## third transition state in the aqueous cleavage of the Si-Si bond of SiF-Si at a corner of a ten-atom cage cut from silicon and capped with H, as on a (111) face (a cluster model of silicon) by NH2O⁻, 3 further explicit waters, etchant at 1 mol/L, associative path; at this point: H transfer
B3LYP-D4/C-PCM results
distance between the central Si and the leaving Si: 4.240 Å
magnitude of the imaginary vibrational frequency: 902 cm-1

## the third transition state in the aqueous cleavage of the Si-Si bond of Si(OH)3-Si(SiH3)3 (a cluster model of silicon) by F⁻, 3 further explicit waters, etchant at 1 mol/L, associative path; at this point: H transfer
B3LYP-D4/C-PCM results
distance between the central Si and the leaving Si: 4.093 Å
magnitude of the imaginary vibrational frequency: 1550 cm-1

## intermediate in the aqueous oxidation of the Si-Si bond of SiH(OH)2-SiH3 (a cluster model of silicon) by H2O2 with HCl, 3 further explicit waters, etchant at 1 mol/L, its parts already together, multistep oxidation; at this point: adduct
B3LYP-D4/C-PCM results
distance between the central Si and the leaving Si: 2.357 Å

## second transition state in the aqueous cleavage of the Si-Si bond of SiH2(SiH3)-SiH3 (a cluster model of silicon) by HF2⁻, no further explicit waters, etchant at 1 mol/L, associative path; at this point: Si-Si breaks
B3LYP-D4/C-PCM results
distance between the central Si and the leaving Si: 2.693 Å
magnitude of the imaginary vibrational frequency: 254 cm-1

## gas-phase transition state en route from MoOCl3 and Si2H6 to the addition product Mo(SiH3O)(SiH3)Cl3, on the S = 1/2 spin surface
ωB97X-V results
breaking-bond distance r(Si–Si): 2.80 Å
breaking Si···Si Mayer bond order: 0.41
Mo-Si distance (forming bond): 2.63 Å
Mo–Si Mayer bond order (forming bond): 0.67
Si-O distance (forming bond): 2.09 Å
Si–O Mayer bond order (forming bond): 0.46

## the first intermediate in the aqueous oxidation of the Si-Si bond of Si(OH)3-Si(GeH3)3 (a cluster model of SiGe) by peracetic acid, 3 further explicit waters, etchant at 1 mol/L, multistep oxidation; at this point: adduct
B3LYP-D4/C-PCM results
distance between the central Si and the leaving Si: 2.377 Å

## first intermediate in the aqueous oxidation of the Si-Si bond of Si(SiH3)F2-SiH3 (a cluster model of silicon) by HO2⁻, 1 further explicit water, etchant at 1 mol/L, multistep oxidation; at this point: adduct
B3LYP-D4/C-PCM results
distance between the central Si and the leaving Si: 2.348 Å
Si–O distance to the incoming group: 2.125 Å
angle θ between the newly formed bond and the bond to the leaving group (LG): 87 °

## intermediate in the aqueous oxidation of the Si-Si bond of SiH-Si at a corner of a ten-atom cage cut from silicon and capped with H, as on a (111) face (a cluster model of silicon) by peracetic acid with HF, 3 further explicit waters, etchant at 1 mol/L, its parts already together, multistep oxidation; at this point: adduct
B3LYP-D4/C-PCM results
distance between the central Si and the leaving Si: 2.360 Å
Si–O distance to the incoming group: 1.953 Å
angle θ between the newly formed bond and the bond to the leaving group (LG): 83 °

## intermediate of aqueous H2O2-mediated Si–Si bond oxidation in SiF3-SiH(SiH3)2, a cluster model of Si, 3 further explicit waters, etchant at 1 mol/L, multistep oxidation; at this point: adduct
B3LYP-D4/C-PCM results
distance between the central Si and the leaving Si: 2.357 Å
Si–O distance to the incoming group: 1.801 Å
angle θ between the newly formed bond and the bond to the leaving group (LG): 87 °

## the first transition state in the aqueous oxidation of the Si-Si bond of Si(OH)3-Si(GeH3)3 (a cluster model of SiGe) by HO2⁻, 3 further explicit waters, etchant at 1 mol/L, multistep oxidation; at this point: Si-O forms
B3LYP-D4/C-PCM results
distance between the central Si and the leaving Si: 2.329 Å
magnitude of the imaginary vibrational frequency: 125 cm-1
Si-O distance (forming bond): 2.364 Å
attack angle relative to the bond to the leaving group: 75 °

## intermediate 1 in the cleavage of the Si-Si bond of SiF3-SiH2F, a cluster model of silicon, by OH⁻ in water, 3 further explicit waters, etchant at 1 mol/L, associative path; at this point: adduct
B3LYP-D4/C-PCM results
distance between the central Si and the leaving Si: 2.339 Å
Si–O distance to the incoming group: 1.667 Å
angle θ between the newly formed bond and the bond to the leaving group (LG): 123 °

## the first transition state in the aqueous cleavage of the Si-Si bond of SiHF-Si on an edge of a ten-atom cage cut from silicon and capped with H, as on a (100) face (a cluster model of silicon) by acid hydrolysis with H3O⁺, 3 further explicit waters, etchant at 1 mol/L, associative path; at this point: Si-O forms and 2 H transfers
B3LYP-D4/C-PCM results
distance between the central Si and the leaving Si: 2.419 Å
magnitude of the imaginary vibrational frequency: 112 cm-1
Si-O distance (forming bond): 1.965 Å
attack angle relative to the bond to the leaving group: 87 °

## first transition state in the aqueous oxidation of the Si-Si bond of Si(NH2)3-SiH3 (a cluster model of silicon-rich nitride) by HO2⁻, 3 further explicit waters, etchant at 1 mol/L, multistep oxidation; at this point: Si-O forms
B3LYP-D4/C-PCM results
distance between the central Si and the leaving Si: 2.351 Å
magnitude of the imaginary vibrational frequency: 89 cm-1
Si-O distance (forming bond): 2.369 Å
attack angle relative to the bond to the leaving group: 81 °

## second transition state in the aqueous oxidation of the Si-Si bond of SiF3-SiF3 (a cluster model of silicon) by H2O2, microsolvated by 3 additional H2O, c(etchant) = 1 mol/L, oxidation in multiple steps
B3LYP-D4/C-PCM results
distance between the central Si and the leaving Si: 2.298 Å
magnitude of the imaginary vibrational frequency: 67 cm-1